Simulation summary

HSE run on Eu2SeI2 (R-3m) finished: computed band gap = 1.76 eV
r²SCAN+rVV10 run on TlYGeSe3 (P21/m) finished: computed band gap = 1.08 eV
HSE run on BaTa2Se6 (P-31m) finished: computed band gap = 1.69 eV
r²SCAN+rVV10 run on AuMo6Se6 (C2/m) finished: computed band gap = 0.00 eV